{"formula": "wurtzite cadmium selenide", "sg": "P6₃mc, No. 186", "case": "Bi-for-Cd substitution (BiCd)", "xc": "DD-RSH-CAM", "distance between Bi and its nearest neighbor Se in the +2 charge state [Å]": 2.70, "off-center displacement of Bi (charge state +2) [Å]": 0.03, "distance between Bi and its nearest neighbor Se in the +1 charge state [Å]": 2.77, "off-center displacement of Bi (charge state +1) [Å]": 0.03}
{"formula": "amorphous In-Ga oxide (In:Ga = 1:1)", "case": "In atom (bonded to 5 O at 2.08 to 2.26 Å) (the lower in coupling of 2 such), defect-free, quenched sample 8", "xc": "HSE06 on r²SCAN geometries", "remark": "such values missed their lab check, which had only other elements; a learned potential made the glass", "C_Q (e²qQ/h) of ¹¹⁵In [MHz]": 216}
{"formula": "an O vacancy in amorphous In-Sn oxide (In:Sn = 5:1)", "xc": "DD-PBE0", "remark": "a learned potential made the glass; not checked against measurements; only 5 of 24 sites gave a value; in r2SCAN it would probably ionise first at most sites; a larger cell would probably lower r2SCAN's barrier at most sites", "site-to-site spread (SD) of the lowest single-jump vacancy barrier, q = 0 [eV]": 0.37}
{"formula": "amorphous HfO₂ film on amorphous Al₂O₃", "case": "O atom (bonded to 3 Al at 1.78 to 2.01 Å and 1 Hf at 2.66 Å; 2.4 Å from the defect's centre; 1.5 Å into the amorphous Al2O3 from the interface) at an O vacancy (charge 0; 0.3 Å into the amorphous Al2O3 from the interface) in a stack", "xc": "PBEsol ΔSCF on HSE06 geometries", "remark": "atoms' shifts narrowly missed their lab check; one small model of the interface", "E_B − ⟨E_B⟩ for O 1s (average taken inside the amorphous Al₂O₃ without the defect) [eV]": 0.22, "initial-state term of the O 1s XPS chemical shift, measured from the mean peak position within the amorphous Al₂O₃ layer of the model without the defect [eV]": 0.59, "final-state shift ΔE_FS(O 1s) vs. the mean line inside a-Al₂O₃ without the defect [eV]": -0.37}
{"formula": "initially bare α-MoO3(010), after replacing 5.4 O per nm² by 2 Cl each", "case": "reaction O(surface) + 2 HCl(g) → 2 Cl(surface) + H2O(g), 1.29 nm² cell", "xc": "r²SCAN+rVV10", "remark": "not checked against measurements; a rebuilt layer, which a real surface needn't reach; the slab may be too thin", "avg. reaction energy, zero to current coverage [eV]": -0.20, "avg. reaction energy, initial coverage 3.1 nm⁻², final coverage as stated [eV]": -0.43}
{"formula": "tetragonal Nb₄N₃", "sg": "I4/mmm, No. 139", "case": "F interstitial (Fᵢ), most stable site, F taken from F2 gas", "xc": "r²SCAN+rVV10 on rescaled r²SCAN geometries", "remark": "not checked against measurements; the lowest interstitial has a host atom off its site, which may take a high barrier to reach", "dissolution energy neglecting zero-point vibrations [eV]": -1.19, "solution energy including r2SCAN zero-point energy [eV]": -1.18}
{"formula": "Ta(110) with 0.8 Br per nm² on its terrace", "case": "etch step *TaBr4 + *Br → TaBr5(g) (the Ta is an adatom, and takes Br from the terrace), 1.23 nm² cell", "xc": "rev-vdW-DF2//r²SCAN+rVV10", "remark": "not checked against measurements", "net reaction energy after product desorption [eV]": 6.40}
{"formula": "a free-standing (110) film of 2 cation layers cut from rutile (P42/mnm) SnO2", "case": "bare", "xc": "HSE06 on r²SCAN+rVV10 geometries", "remark": "this method missed its lab check; the k-mesh can miss a band edge", "bulk-referenced ionization potential (average of the two surfaces) [eV]": 9.22}
{"formula": "orthorhombic hafnia", "sg": "Pca2₁, No. 29", "case": "La-for-Hf substitution (LaHf), net spin 2 μB at charge +1 and 1 μB at charge 0, in a metastable form at charge 0", "xc": "DFT (r2SCAN)", "remark": "the same atoms are lower as another defect; from an extrapolated curve; such values missed their lab check", "reorganization energy in charge state +1, from the optimized geometry of charge state 0 [eV]": 0.64, "S_HR in charge state +1, from the geometry of charge state 0": 19}
{"formula": "cubic rhodium metal", "sg": "Fm-3m, No. 225", "case": "[1-12] step on the (110) surface, unreconstructed, one layer high, from the vicinal (7 5 -1) surface with terraces 6.5 Å wide, for the Rh atom with 8 neighbours within 3.20 Å", "xc": "DFT-PBEsol", "outward displacement from the bulk position normal to the vicinal surface [Å]": -0.08, "average relative bond-length change Δd/d_bulk [%]": -1.4, "ε_d − E_F (occupied states only) [eV]": -2.52}
{"formula": "bare ZrN(100)", "case": "ordered monolayer of the thiol C4H10S (R-SH → RS* + ½ H2, R = butyl), 3.82 molecules per nm², 2 per cell", "xc": "r²SCAN+rVV10 on rev-vdW-DF2 geometries", "remark": "this kind of calculation missed its lab check; such changes were mostly too negative", "coating-induced work function change [eV]": 0.94}
{"formula": "layered hexagonal (held flat) AlN with Be on 25% of the cation sites and Sn on 25% of the cation sites", "case": "stress-free, one quasi-random Al24Be12Sn12N48 cell", "xc": "r²SCAN+rVV10", "effective CN of N": 3.4, "average bond length of N [Å]": 1.887}
{"formula": "dissociation of adsorbed CH₃CH₂CH₂CH₃ into adsorbed CH₃CH₂CH₂CH₂ and H on the Co/Si-terminated CoSi₂(110) surface", "xc": "harmonic transition-state theory on r²SCAN+rVV10//rev-vdW-DF2", "remark": "the same calculation in rev-vdW-DF2 missed its lab check on barriers", "log10 of the forward rate constant in s⁻¹ at 200 °C": 2.1, "log10 of the forward rate constant in s⁻¹ at 300 °C": 3.8, "log10 of the forward rate constant in s⁻¹ at 400 °C": 5.0, "log10 k_b (s⁻¹ per site, unit coverages) at 300 °C": 3.4, "log10 of the reactive sticking probability at 300 °C": -7.7}
{"formula": "Al(CH₃)₃(ads) → Al(CH₃)₂(ads) + CH₃(ads) on iPr-dad-precovered Al/Ni-terminated NiAl(110) (1.2 iPr-dad per nm²)", "case": "1.64 nm² cell, iPr-dad: 1,4-diisopropyl-1,4-diazabutadiene", "xc": "r²SCAN+rVV10//rev-vdW-DF2", "remark": "the same calculation in rev-vdW-DF2 missed its lab check on clean surfaces' barriers; the clean surface's cell may differ in width", "difference in gas-referenced transition-state energy between the covered and clean surfaces (covered − clean) [eV]": -0.05}
{"formula": "pristine (110) facet of Nb", "case": "ordered monolayer of the amine C4H11N (R-NH2 → RNH2*, R = butyl), 4.34 molecules per nm², 1 per cell", "xc": "r²SCAN+rVV10 on rev-vdW-DF2 geometries", "remark": "not checked against measurements", "reaction energy per molecule relative to the uncoated surface and gas-phase molecules (negative = favorable) [eV]": -1.27, "substrate work function before coating [eV]": 4.68}
{"formula": "tetragonal ordered Ga₀.₅Al₀.₅Sb", "sg": "P-4m2, No. 115", "case": "As-for-Al substitution (AsAl), an ordered alloy", "xc": "r²SCAN+rVV10 with HSE06 band edges", "remark": "such peaks were too low in GaN", "E_em (radiative h⁺ capture, initial charge 0) [eV]": 0.55}
{"formula": "reactant-side complex (gas-phase protolysis, W(OH)Cl₅ + H₂O → W(OH)₂Cl₄ + HCl)", "case": "singlet", "xc": "ωB97X-D3(BJ)", "W-Cl bond length (bond that breaks during the reaction) [Å]": 2.38, "W-Cl MBO (bond broken on reaction)": 0.90, "H-O bond length (bond that breaks during the reaction) [Å]": 0.97, "H-O MBO (bond broken on reaction)": 0.96, "d(W–O) for the bond formed by the reaction [Å]": 3.88, "MBO of the W–O bond that forms in the reaction": 0.03}
{"formula": "monoclinic zirconium dioxide", "sg": "P2₁/c, No. 14", "case": "Ga-for-Zr substitution neighboring a Ta-for-Zr substitution (GaZr–TaZr), charge +1, spin 1/2, about C1 symmetry, nucleus: O with 3 Zr at 2.04 to 2.19 Å, 2.74 Å from the atom with the most spin", "xc": "DD-PBE0 on HSE06 geometries", "remark": "a lower, rearranged state exists", "¹⁷O isotropic hyperfine coupling constant [MHz]": -9.57, "anisotropic part b of the ¹⁷O hyperfine interaction (A∥ = a_iso + 2b) [MHz]": -9.17, "∫(ρ↑ − ρ↓) dV over the atom's Voronoi cell [electrons]": 0.052}
{"formula": "non-crystalline In–Ga–Zn oxide with [In]:[Ga]:[Zn] = 4:2:3", "case": "H atom (neighbours Ga at 1.69 Å (which has 4 O), In at 1.91 Å (3 O); nearest O at 2.60 and 2.64 Å) at an O vacancy holding one H (charge 0; as H on metal; the missing O was bonded to 2 In and 1 Zn; nearest metals Zn at 1.9 Å, In at 1.9 Å, In at 2.9 Å, In at 2.9 Å and Ga at 3.2 Å)", "xc": "LAK on r²SCAN geometries", "remark": "a learned potential made the glass; this form is never the stable one in HSE06", "s-orbital spin population in the atom's PAW sphere [electrons]": 0.035}
{"formula": "the aqueous oxidation of the Ge-Ge bond of GeH2(OH)-GeH3 (a cluster model of germanium) by H2O2 with NH3", "case": "3 further explicit waters, etchant at 1 mol/L, its parts already together, one-step oxidation", "xc": "ωB97M-V/SMD//B3LYP-D4", "remark": "this method missed its lab check; ωB97M-V's barriers for Ge and SiGe are far above those from measured etch rates", "ΔG‡(25 °C, largest rise from reactants or any earlier minimum) [kJ/mol]": 114.0, "base-10 logarithm of the per-bond Eyring rate in s⁻¹ at 25 °C and a pre-associated etchant concentration of 1 mol L⁻¹": -7.2}
{"formula": "first transition state in the aqueous cleavage of the Zr-O bond of Zr(OSiH3)2(OH)-OSiH3 (a cluster model of a silicate of Zr) by H2O2 (keeping its O-O bond)", "case": "3 further explicit waters, etchant at 1 mol/L, a path on which the metal first binds the new group; at this point: Zr-O forms", "xc": "ωB97M-V/SMD//B3LYP-D4", "Wiberg bond index of the Zr–O bond to the leaving group": 0.90, "IAO-derived charge of the zirconium center [e]": 1.77, "IAO charge on the leaving O [e]": -0.90, "Wiberg bond index (WBI) for the incipient Zr–O bond": 0.07}
{"formula": "reactant complex of the gas-phase protolysis Al(CH3CH(CH3)O)(CH3)2 + PH3 → Al(CH3CH(CH3)O)(CH3)(PH2) + CH4", "case": "singlet", "xc": "PBE0-D3(BJ)//ωB97X-D3(BJ)", "remark": "not checked against measurements", "enthalpy change from the free reactants at 298 K [kJ/mol]": -42.3}
{"formula": "Ti₃AlC(001)/monoclinic HfO₂(001)/Ti₃AlC(001)", "case": "Al atom (bonded to 1 O at 1.92 Å, 1 C at 2.05 Å and 4 Ti at 2.76 to 3.00 Å; bonded to the added C; in the electrode's outer plane) at interstitial C (0.5 Å outside the electrode's outer plane) in a stack", "xc": "r²SCAN ΔSCF", "remark": "atoms' shifts narrowly missed their lab check; one small model of the interface; the stack's own moments are left out", "Al 2p core-electron binding energy (CEBE) from the Fermi level, with one-line calibration to experiment [eV]": 73.08}
{"formula": "clean platinum (111) surface", "case": "reaction MoF6 → MoF5* + F* (dissociative adsorption), 1.07 nm² cell", "xc": "r²SCAN+rVV10", "remark": "this method missed its lab check on barriers; a structure isn't fully relaxed; its electronic state is in doubt; no saddle was found", "activation barrier relative to the adsorbed state [eV]": 0.78, "overall kinetic barrier (largest cumulative energy climb between any state and a later one) [eV]": 0.78}
{"formula": "InGaZnO₄ quenched into the amorphous state at 3 K ps⁻¹", "case": "O atom (neighbours Ga at 1.83 Å (which has 4 O), Ga at 1.84 Å (4 O), In at 2.33 Å (4 O); 3.62 Å from the defect) at an O vacancy (charge 0; the missing O was bonded to 1 In, 1 Ga and 1 Zn; nearest metals Zn at 1.5 Å, In at 1.6 Å, Ga at 2.6 Å, Ga at 3.3 Å and In at 3.7 Å), 1 eV broadening, energy scale calibrated to ZnO's measured peak", "xc": "r²SCAN with half a core hole", "remark": "not checked against measurements; a learned potential made the glass", "O K-edge absorption intensity at the top of peak 1 of 3 (as a cross section) [Mb]": 1.13, "O K-edge XAS intensity at the top of peak 2 of 3 (as a cross section) [Mb]": 0.93, "σ_abs at the 3rd of 3 O K-edge peaks [Mb]": 0.66}
{"formula": "amorphous In-Ga-Zn oxide (In:Ga:Zn = 1:1:2)", "case": "hydroxyl's O at interstitial H (charge +1)", "xc": "r²SCAN with half a core hole", "remark": "such values missed their lab check; a learned potential made the glass; some sites include a lasting rearrangement of the glass", "center of gravity of the O K-edge absorption spectrum between 528 and 548 eV (broadened by 1 eV, calibrated against the measured peak of ZnO, highest of 34 sites) [eV]": 540.65, "O K-edge NEXAFS centroid variability between sites (1 SD, n = 34) [eV]": 0.27, "center of gravity of the O K-edge absorption between 528 and 548 eV, averaged over the 4 sites with 1 Ga and 1 Zn nearest neighbors (1 eV broadening, calibrated against the experimental ZnO peak) [eV]": 540.09, "center of gravity of the O K-edge absorption between 528 and 548 eV, averaged over the 7 sites with 2 In and 1 Zn nearest neighbors (1 eV broadening, calibrated against the experimental ZnO peak) [eV]": 539.78, "center of gravity of the O K-edge absorption between 528 and 548 eV, averaged over the 3 sites with 1 In and 1 Ga nearest neighbors (1 eV broadening, calibrated against the experimental ZnO peak) [eV]": 540.15, "3-site mean of the normalised first moment M_1/M_0 of the O K-edge XAS for absorbers bonded to 1 In, 1 Ga and 1 Zn (528–548 eV integration window, 1 eV broadening, calibrated against the measured ZnO peak) [eV]": 540.42}
{"formula": "non-crystalline In–Ga–Zn oxide with [In]:[Ga]:[Zn] = 1:3:2", "case": "Zn atom (neighbours O at 2.03 and 2.11 Å; H at 1.58 Å; nearest metal Zn at 2.48 Å; 1.58 Å from the defect) at an O vacancy with one H 2.6 Å away (charge -1; as H on metal; the missing O was bonded to 1 Ga and 3 Zn; the metals nearest to the vacant site are Ga at 1.5 Å, Zn at 1.7 Å, Zn at 1.8 Å, Zn at 3.0 Å and Ga at 3.3 Å)", "xc": "DFT (r2SCAN)", "remark": "such values missed their lab check; a learned potential made the glass; metals trap two of the electrons, and in HSE06 such forms are almost never as stable as charge +1", "⁶⁷Zn quadrupolar coupling constant C_Q [MHz]": -24.8, "asymmetry parameter η of the electric field gradient tensor": 0.61}
{"formula": "the reaction SiH3Cl* → SiH3* + Cl* on Si-terminated Mo3Si(110) precovered with 8.9 Cl per nm²", "case": "1.35 nm² cell", "xc": "RPBE//rev-vdW-DF2", "remark": "the saddle has no imaginary mode on a rigid slab; the layer rearranges into a higher form than its reference, and a lower one may exist; DFT didn't follow the whole path", "intrinsic activation energy of the surface step, from the adsorbed reactant [eV]": 4.10, "energy of the activated complex relative to the reactant in the gas phase [eV]": 4.18}
{"formula": "CH₃CHOH adsorbed on Ir(111) precovered with hexafluoroacetylacetonate at 1.9 per nm²", "case": "1.61 nm² cell, hfac: hexafluoroacetylacetonate", "xc": "rev-vdW-DF2", "remark": "this method missed its lab check on clean surfaces; the clean surface's cell may differ in width", "weakening of adsorption relative to the clean surface (positive if weaker) [eV]": -0.02}
{"formula": "H-terminated 4H-SiC(000-1) (one H per top C) with 12.2 H per nm² replaced by Cl", "case": "removal of one surface atom as SiCl(g), 0.98 nm² cell", "xc": "rev-vdW-DF2//r²SCAN+rVV10", "remark": "not checked against measurements; a rebuilt layer, which a real surface needn't reach; an upper bound; on the hexagonally stacked one of this polytype's two terraces", "ΔE_rem (minimum over sites found, any ligands supplied by the surface) [eV]": 6.09}
{"formula": "a-InZnO (In:Zn = 1:5)", "case": "O atom (bonded to 2 In and 2 Zn; 3.21 Å from the defect) at an O vacancy (charge +2; the missing O was bonded to 2 In and 2 Zn; nearest metals In at 2.2 Å, Zn at 2.2 Å, In at 2.4 Å, Zn at 2.5 Å and Zn at 3.2 Å)", "xc": "DFT (r2SCAN)", "remark": "not checked against measurements; a learned potential made the glass; the structure isn't a minimum in HSE06; without the cell's charged background, about 0.2 eV higher per unit of positive charge; with the core hole its sign may differ", "initial-state chemical shift of the O 1s binding energy from its mean in the defect-free film [eV]": 0.39, "initial-state chemical shift of the O 1s XPS binding energy from the same atom's defect-free value [eV]": 0.17}
{"formula": "non-crystalline In–Ga–Zn oxide with [In]:[Ga]:[Zn] = 2:3:1", "case": "In atom (with a share of the trapped electrons; neighbours O at 2.13, 2.15, 2.18 and 2.20 Å; nearest metal In at 2.77 Å; 2.04 Å from the defect) at an O vacancy with one H 2.6 Å away (charge -1; as H on metal; the missing O was bonded to 3 In; the metals nearest to the vacant site are In at 1.5 Å, In at 2.0 Å, In at 2.3 Å, Ga at 3.1 Å and Zn at 3.2 Å)", "xc": "HSE06 ΔSCF on r²SCAN geometries", "remark": "not checked against measurements; a learned potential made the glass; metals trap two of the electrons, and in HSE06 such forms are almost never as stable as charge +1; without the cell's charged background, about 0.2 eV higher per unit of positive charge", "ΔBE(In 3d) relative to the In mean in the defect-free film [eV]": -0.52}